At the RPBE level, the Ru adatom on hcp Ru(10-12) (in a larger cell of 128 sites, ideal cut, lowest-energy termination) (remark: the same calculation in r2SCAN missed its lab check; uses lower magnetic states in which it wasn't relaxed) shows a barrier height for migration along the [010] direction of 0.90 eV and a migration energy E<sub>m</sub> for motion across [010] of 1.59 eV. At the optB86b-vdW on r2SCAN geometries level, Co diffusion by exchange with a vacancy in VN in P-6m2 (substitutional on the N site, paired with V_N) (remark: not checked against measurements; an upper bound; a lower path may be missing; activation energies built on it missed their lab check) shows an E<sub>m</sub> in the (001) plane of 3.40 eV and an E<sub>saddle</sub>,max (solute hops) − E<sub>min</sub> (solute–vacancy pair) of 1.54 eV. According to r2SCAN, interstitial O (O<sub>i</sub>) diffusion in fcc Ag (path: the lowest for long-range travel) (remark: a doubtful electronic state) has a migration barrier of 0.51 eV. According to r2SCAN, O migration by the interstitial mechanism in rock-salt TiC in Fm-3m (path: the lowest for long-range travel) (remark: not checked against measurements) has a migration barrier of 4.38 eV, a pressure derivative of the migration barrier, dE_m/dP of 2.9 Å^3, a dE_m/dε for in-plane biaxial strain, (001) plane (ε > 0 in tension) of -71 meV/% and a strain derivative of the migration barrier for uniaxial stress along [100] (tensile strain positive) of -29 meV/%. At the PBEsol on r2SCAN geometries level, Co migration by the vacancy mechanism in Ti2CN in I41/amd (an ordered alloy, on Ti's site, paired with a vacancy of Ti) (remark: not checked against measurements; activation energies built on it missed their lab check) shows a migration energy for three-dimensional diffusion of 3.76 eV and an E<sub>saddle</sub>,max (solute hops) − E<sub>min</sub> (solute–vacancy pair) of 2.13 eV. At the PBEsol level, H migration by the interstitial mechanism in cubic Sc2O3 in Ia-3 (path: the lowest for long-range travel, charge +1) (remark: not checked against measurements) shows a migration barrier of 0.79 eV, a pressure derivative of the migration barrier, dE_m/dP of 0.9 Å^3, a strain derivative of the migration barrier for biaxial strain in the (001) plane (tensile positive), minimum over orientations of -46 meV/%, a dE_m/dε for in-plane biaxial strain, (001) plane (ε > 0 in tension, max. over orientations) of 37 meV/%, a lowest (signed) strain coefficient of the migration energy among orientations, under uniaxial tension along [110] of -30 meV/% and a (∂E<sub>m</sub>/∂ε)_max over orientations, uniaxial stress along [110], tension positive of 19 meV/%. At the optB86b-vdW on r2SCAN geometries level, interstitial Cu (Cu<sub>i</sub>) diffusion in W in Pm-3n (remark: not checked against measurements; activation energies built on it missed their lab check) shows a migration energy for three-dimensional diffusion of 0.55 eV. According to RPBE, migration of the Zr<sub>Pt</sub>–V<sub>Pt</sub> pair in fcc Pt (path: the lowest for long-range travel) has a migration barrier of 1.34 eV. At the r2SCAN level, Mo vacancy diffusion in MoSi<sub>2</sub> in I4/mmm (diffusion of the material's own atoms) (remark: not checked against measurements; a structure wasn't relaxed in its final electronic state; activation energies built on it missed their lab check) shows an E<sub>m</sub> in the (001) plane of 6.48 eV and an upper-bound activation energy for migration in three dimensions of 9.01 eV. According to DD-r2SCAN, interstitial As (As<sub>i</sub>) diffusion in diamond cubic Si in Fd-3m (path: the lowest for long-range travel, charge -1) has a migration barrier of 0.62 eV. At the optB86b-vdW on r2SCAN geometries level, interstitial Co (Co<sub>i</sub>) diffusion in TaC in Fm-3m (remark: not checked against measurements) shows a migration energy for three-dimensional diffusion of 2.42 eV and a dissolution energy of Co at the rate-limiting saddle point (reference: bulk cobalt) of 6.94 eV. At the RPBE level, diffusion of the Co vacancy along the coincidence interface of B20 CoSi(001) with Ti-terminated TiN(111) (surface cell ratio 6:15, misorientation 0°, ε1 = 1.5% and ε2 = -2.4% in TiN) (remark: the same calculation in r2SCAN missed its lab check; an idealized interface; not relaxed in its magnetic state; the interface was relaxed in a higher electronic state) shows a migration activation energy E<sub>a</sub>,m parallel to [100] of 2.49 eV and a migration activation energy E<sub>a</sub>,m parallel to [010] of 2.49 eV. According to PBEsol, the Rh adatom on fcc Rh(111) (in a larger cell of 150 sites, ideal cut) (remark: the same calculation in r2SCAN missed its lab check) has a migration barrier of 0.21 eV. At the RPBE level, diffusion of the Ti self-interstitial along the coincidence interface of C54 TiSi2(001) with bcc Ta(110) (matched at 6:15 surface cells, rotated by 10.7°, Ta strained by 1.6% and 0.2%, with a the shortest axis and c the longest) (remark: the same calculation in r2SCAN missed its lab check; an idealized interface) shows a migration activation energy E<sub>a</sub>,m parallel to [110] of 2.39 eV and a migration barrier in the plane, perpendicular to [110] of 2.39 eV. At the PBEsol level, Al vacancy in Al in Fm-3m (remark: the same calculation in r2SCAN missed its lab check on diffusion in compounds, but not in pure metals) shows a migration barrier of 0.64 eV and an E<sub>f</sub> + E<sub>m</sub> of 1.41 eV. At the r2SCAN level, interstitial Co (Co<sub>i</sub>) diffusion in Hf in P6<sub>3</sub>/mmc (remark: not checked against measurements; a lower path may be missing; activation energies built on it missed their lab check) shows an energy barrier for migration parallel to [001] of 0.17 eV and an upper-bound activation energy for migration in three dimensions of 0.38 eV.